compound; symmetry; theory; bulk modulus [GPa]
Ga2Ag3Ca; Cmmm; PET-OMAD-S (machine-learned potential); 75